## potassium lithium indium arsenide K2LiInAs2 [No. 64], (110) face, 9.9 Å slab
HSE06 results
electron affinity (EA): 2.5 eV

## BiGaSe3 [P21/m], (010) surface, 15.6 Å film
LDA results
remark: doubtful: the cells may differ in a second way, such as a distortion that only some of them made, so their differences needn't come from the stated change
electron affinity (EA): 4.5 eV

## Pt2Se3Te [P2/m], sheet, 1 layer
BEEF-vdW results
electron affinity (EA): 5.0 eV

## magnesium molybdenum nitride Mg3MoN4 [No. 12], (100) face, 9.0 Å slab
AM05 results
electron affinity (EA): 2.3 eV

## rubidium yttrium scandium sulfide Rb2YScS4, film, in (11-20) orientation,, about 8 Å thick, with potassium in place of the outermost rubidium
MS0 results
electron affinity (EA): 2.0 eV

## thallium mercury tin telluride Tl2HgSnTe4 [No. 121], (100) face, 16.8 Å slab
r2SCAN+rVV10 results
electron affinity (EA): 4.6 eV

## vanadium chloride VCl3 [No. 162], isolated sheet, 1 layer thick
r2SCAN+D3(BJ) results
electron affinity (EA): 6.1 eV

## magnesium yttrium telluride MgY2Te4 [No. 12], (010) face, 6.4 Å slab
r2SCAN results
electron affinity (EA): 3.7 eV

## magnesium lead iodide MgPb2I6 [No. 12], isolated sheet, 3-layer slab
rVV10 results
electron affinity (EA): 3.8 eV

## potassium cadmium tin phosphide K2Cd3SnP4 [No. 8], (010) face, 8.6 Å slab
HISS results
electron affinity (EA): 3.4 eV

## Ag2SnSe2Te [Cmc21], (010) surface, 7.5 Å film
r2SCAN results
electron affinity (EA): 4.3 eV

## Sn2Ge2S3Se5 [No. 6], isolated sheet, 3-layer slab
r2SCAN+D3(BJ) results
remark: doubtful
electron affinity (EA): 5.8 eV

## antifluorite Mg2C, (111) face, 9.4 Å slab
WC results
electron affinity (EA): 2.3 eV

## AlBiSe [P21/m], sheet, 2 layers
GAM results
electron affinity (EA): 3.3 eV

## ZrTeSe4 [No. 10], isolated sheet, 2-layer slab
rev-vdW-DF2 results
electron affinity (EA): 4.9 eV

## barium copper bismuth telluride BaCuBiTe3 [No. 11], (010) face, 4.4 Å slab
r2SCAN results
electron affinity (EA): 3.2 eV

## In2S3 [R-3c], (11-20) surface, 13.1 Å film
HSE12s results
electron affinity (EA): 5.5 eV

## magnesium zinc telluride MgZn2Te3 [No. 9], (010) face, 19.8 Å slab
PBEsol results
electron affinity (EA): 3.5 eV

## MgB2C2 [No. 58], (001) face, 9.7 Å slab
HSE06 results
electron affinity (EA): 3.3 eV

## In2PAs [Cm], (010) surface, 10.6 Å film
HSE12 results
electron affinity (EA): 3.8 eV

## magnesium beryllium sulfide MgBe2S3 [No. 9], (010) face, 16.4 Å slab
HSE06 results
electron affinity (EA): 2.5 eV

## In2Sb2Se3Te3 [No. 12], isolated sheet, 2-layer slab
MVS results
electron affinity (EA): 4.5 eV

## barium indium telluride BaIn2Te4 [No. 125], (101) face, 8.1 Å slab
vdW-DF3-opt2 results
electron affinity (EA): 4.2 eV

## In3GaNAs3 [No. 8], (010) face, 10.1 Å slab
PBEsol results
electron affinity (EA): 4.5 eV

## Hf2PtSe3Te3, isolated sheet
HISS+SOC results
electron affinity (EA): 4.3 eV

## In5P2As3 [No. 5], (100) face, 19.0 Å slab
HSE06 results
electron affinity (EA): 3.6 eV

## Ga2SeS [No. 6], isolated sheet, 2-layer slab
HSE06+D3(BJ) results
electron affinity (EA): 3.5 eV

## Hg3SSe2 [No. 36], (100) face, 19.2 Å slab
r2SCAN results
electron affinity (EA): 5.2 eV

## Pb4Se3Te [No. 123], (110) face, 15.5 Å slab
HSE06 results
electron affinity (EA): 3.7 eV

## AgInP2Se6 [No. 163], isolated sheet, 2-layer slab
rVV10 results
electron affinity (EA): 5.0 eV

## strontium vanadium nitride Sr2VN3 [No. 15], (001) face, 6.1 Å slab
PBEsol results
electron affinity (EA): 2.1 eV

## anticotunnite Li2O, (010) face, 9.3 Å slab
r2SCAN+rVV10 results
electron affinity (EA): 1.1 eV